First-principles data

According to r2SCAN+rVV10, LiMnSe2 (space group P3m1) has a net magnetic moment μ of 1.0 μB/atom.
At the r²SCAN level, hexagonal V$_{2}$InC (space group P6$_{3}$/mmc) shows a net magnetic moment μ of 0.0 μB/atom.
At the r²SCAN level, orthorhombic Hf$_{5}$Ga$_{4}$Pb (space group Cmcm) shows a net magnetic moment μ of 0.0 μB/atom.
At the r2SCAN+D4 level, triclinic PNH$_{3}$Br$_{3}$ (space group P$\bar{1}$) shows a net magnetic moment μ of 0.0 μB/atom.
At the r²SCAN level, CoPd2Te2 (space group Ibam) (remark: the magnetic order is undecided) shows a net magnetic moment μ of 0.0 μB/atom.
According to r2SCAN+U, tetragonal Ba$_{2}$EuNiTa$_{2}$O$_{9}$ (space group I4/mmm) (remark: the magnetic order is undecided) has a net magnetic moment μ of 0.0 μB/atom.
According to r²SCAN, trigonal V$_{2}$WO$_{6}$ (space group P$\bar{3}$1m) has a net magnetic moment μ of 0.4 μB/atom.
According to r²SCAN, cubic Cs$_{3}$AuF$_{4}$ (space group Pm$\bar{3}$m) has a net magnetic moment μ of 0.0 μB/atom.
At the r2SCAN+rVV10 level, orthorhombic RbTe$_{6}$ (space group Cmmm) shows a net magnetic moment μ of 0.0 μB/atom.
At the GGA-PBE level, V2BAs (space group R-3m) shows a net magnetic moment μ of 0.0 μB/atom.
At the r2SCAN+rVV10 level, tetragonal CaBi$_{2}$XeO$_{4}$ (space group P4/mmm) shows a net magnetic moment μ of 0.0 μB/atom.
At the r²SCAN level, tetragonal CaB$_{2}$C$_{4}$ (space group I4/mmm) shows a net magnetic moment μ of 0.0 μB/atom.
According to r²SCAN, Mn3P2 (space group P-4m2) has a net magnetic moment μ of 1.0 μB/atom.
At the r2SCAN+rVV10 level, CsLuCdTe3 (space group Cmcm) shows a net magnetic moment μ of 0.0 μB/atom.
At the r²SCAN level, hexagonal Eu$_{3}$Be$_{2}$Si$_{4}$ (space group P$\bar{6}$2m) shows a net magnetic moment μ of 2.4 μB/atom.
At the r²SCAN level, orthorhombic AlCr$_{3}$S$_{6}$ (space group Imm2) (remark: the magnetic order is undecided) shows a net magnetic moment μ of 0.3 μB/atom.
At the r²SCAN level, Mg3Be2Si5N10 (space group P1) shows a net magnetic moment μ of 0.0 μB/atom.
According to r²SCAN, NaPdGe (space group P213) has a net magnetic moment μ of 0.0 μB/atom.
According to r²SCAN, orthorhombic Rb$_{2}$NiP$_{2}$ (space group Pnma) has a net magnetic moment μ of 0.0 μB/atom.
According to r²SCAN, pyrite IrTe$_{2}$ has a net magnetic moment μ of 0.0 μB/atom.
At the r2SCAN+rVV10 level, Bi2CuO4 (space group P4/ncc) shows a net magnetic moment μ of 0.0 μB/atom.
At the r²SCAN level, hexagonal Ba$_{5}$Bi$_{3}$ (space group P6$_{3}$/mcm) shows a net magnetic moment μ of 0.1 μB/atom.
At the GGA-PBE level, rhombohedral InSeBr (space group R3m) shows a net magnetic moment μ of 0.0 μB/atom.
At the HSE level, cubic Cs$_{2}$NaAgCl$_{6}$ (space group Fm$\bar{3}$m) shows a net magnetic moment μ of 0.0 μB/atom.